{"compound": "hydroxyl-covered (0001) face of alpha-Al₂O₃ bearing 15.3 bridged OH groups per square nanometre", "system": "C atom (bonded to 3 H and Al) of intact adsorbed AlMeCl2, areal coverage of 0.73 per square nanometer", "method": "r²SCAN ΔSCF on r²SCAN+rVV10 geometries", "remark": "its lab check passed, but had no case like this", "core-level C 1s binding energy (from the vacuum level of the adsorbate-free surface, calibrated to one measured line) [eV]": 287.77}
{"compound": "amorphous SiO₂ surface at a coverage of 4.1 OH per nm²", "system": "C atom (in C4H12N2Zr; bonded to 3 H and N; one of 4 alike) of the adsorbed product of the step O-H* + O-Zr(NMe2)3* → (O)2Zr(NMe2)2* + HNMe2 (earlier: Zr(NMe2)4 binds at O-H and loses NMe2 as HNMe2), areal coverage of 0.69 per square nanometer", "method": "HSE06 ΔSCF on r²SCAN+rVV10 geometries", "remark": "its lab check passed, but had no case like this; one small patch, and a learned potential made the glass; the surface is metastable, as it has a lower form; the product may have lower forms", "core-level C 1s binding energy (from the vacuum level of the adsorbate-free surface, calibrated to one measured line) [eV]": 291.19}
{"compound": "bare Ir(111)", "system": "C atom (in CH3; bonded to 3 H, and to 2 Ir of the surface) of reacted BMe3 (split into C2H6B (on Ir) and CH3 (on Ir)), coverage 0.98 per nm²", "method": "PBEsol ΔSCF on r²SCAN+rVV10 geometries", "remark": "its lab check passed, but had no case like this; other products may be lower", "core-level C 1s binding energy (from the Fermi level, calibrated to one measured line) [eV]": 284.10}
{"compound": "aminated monoclinic HfO2(001), with 3.8 bridging NH2 and 3.8 bridging OH per nm²", "system": "C atom (in C3H9Si; bonded to 3 H and Si; one of 3 alike) of the adsorbed product of the step N-H* + SiMe3(NMe2) → N-SiMe3* + HNMe2, coverage 0.95 per nm²", "method": "HSE06 ΔSCF on r²SCAN+rVV10 geometries", "remark": "its lab check passed, but had no case like this; the surface is metastable, as it has a lower form; the product may have lower forms", "core-level C 1s binding energy (from the vacuum level of the adsorbate-free surface, calibrated to one measured line) [eV]": 288.54}
{"compound": "bare Mo(110)", "system": "C atom (in C4H10AlO; bonded to H, O and 2 C) of reacted AlMe2(OiPr) (split into C4H10AlO (on Mo) and CH3 (on Mo)), coverage 0.89 per nm²", "method": "PBEsol ΔSCF on r²SCAN+rVV10 geometries", "remark": "its lab check passed, but had no case like this; other products may be lower", "core-level C 1s binding energy (from the Fermi level, calibrated to one measured line) [eV]": 286.69}
{"compound": "Ru(0001) with one hcp-bound O atom per four top-layer Ru atoms (2×2 periodicity)", "system": "C atom (bonded to 3 H and N; one of 2 alike) of intact adsorbed 1,3-dimethylimidazol-2-ylidene, areal coverage of 0.99 per square nanometer", "method": "r²SCAN ΔSCF on r²SCAN+rVV10 geometries", "remark": "its lab check passed, but had no case like this; a bond of the surface opens", "core-level C 1s binding energy (from the Fermi level, calibrated to one measured line) [eV]": 286.22}
{"compound": "Si(100)-(2×1), with one H on each dimer atom", "system": "C atom (in C4H10AlO; bonded to H, O and 2 C) of the adsorbed product of the step Si-H* + AlMe2(OiPr) → Si-AlMe(OiPr)* + CH4, coverage 0.85 per nm²", "method": "PBEsol ΔSCF on r²SCAN+rVV10 geometries", "remark": "its lab check passed, but had no case like this; the product may have lower forms", "core-level C 1s binding energy (from the vacuum level of the adsorbate-free surface, calibrated to one measured line) [eV]": 290.87}
{"compound": "amorphous InGaZnO4 with 6.9 OH per nm²", "system": "C atom (bonded to 3 H and N; one of 8 alike) of intact adsorbed Sn(NMe2)4, coverage 0.86 per nm²", "method": "HSE06 ΔSCF on r²SCAN+rVV10 geometries", "remark": "its lab check passed, but had no case like this; one small patch, and a learned potential made the glass; the surface is metastable, as it has a lower form; at best metastable, as a reacted form is lower", "core-level C 1s binding energy (from the vacuum level of the adsorbate-free surface, calibrated to one measured line) [eV]": 290.64}
{"compound": "clean CoSi₂(111) surface with Si–Co–Si trilayer termination", "system": "C atom (in CH3Al; bonded to 3 H and Al) of reacted AlHMe2 (split into CH3Al (on Co and Si), H (on Co and Si) and CH3 (on Si)), areal coverage of 0.91 per square nanometer", "method": "PBEsol ΔSCF on r²SCAN+rVV10 geometries", "remark": "its lab check passed, but had no case like this; other products may be lower", "core-level C 1s binding energy (from the Fermi level, calibrated to one measured line) [eV]": 283.23}
{"compound": "gaseous 1-ethylcyclopentadiene (EtCpH)", "system": "C atom (bonded to 3 H and C), isolated molecule", "method": "RPBE ΔSCF on r²SCAN+rVV10 geometries", "core-level C 1s binding energy (from the vacuum level, calibrated to one measured line) [eV]": 290.46, "core-level C 1s binding-energy shift (relative to C bonded to 4 H in gaseous CH4) [eV]": -0.38}
{"compound": "gaseous tris(methylcyclopentadienyl)yttrium (Y(MeCp)3)", "system": "C atom (bonded to 3 H and C; one of 3 alike), molecule in vacuo", "method": "RPBE ΔSCF on r²SCAN+rVV10 geometries", "remark": "its lab check passed, but lacked some of these elements", "core-level C 1s binding energy (from the vacuum level, calibrated to one measured line) [eV]": 290.49, "core-level C 1s binding-energy shift (relative to C bonded to 4 H in gaseous CH4) [eV]": -0.36}
{"compound": "clean RuAl(110)", "system": "C atom (bonded to 3 H and C) of intact adsorbed acetic acid, areal coverage of 1.00 per square nanometer", "method": "r²SCAN ΔSCF on r²SCAN+rVV10 geometries", "remark": "its lab check passed, but had no case like this", "core-level C 1s binding energy (from the Fermi level, calibrated to one measured line) [eV]": 285.06}